Calculated properties

[r2SCAN meta-GGA] ordered Hf0.5Zr0.5Ni2B2 in Cmmm: mean distance from Zr to its 16 nearest neighbours = 2.673 Å